Simulation summary

Ti4CN3 [C2/m] (+0.8% uniaxial strain along [100]) was studied in LDA, where its volume equals 9.3 Å³ per atom.

LaPrZn6Si4 [P6/mmm] (-1.2% biaxial strain in the (0001) plane) was studied in r2SCAN, where its net moment equals 0.22 μB per atom.

Within PBEsol, In3AlP2As2 [Pm] is found to have an energy of formation of -0.25 eV per atom.

ThTc$_2$Si$_2$ [#139] (ε$_{biax}$ = +1.6% in the (001) plane) was studied in WC+SOC, where its density of states within about 0.2 eV of the Fermi level equals 0.763 states/eV per atom.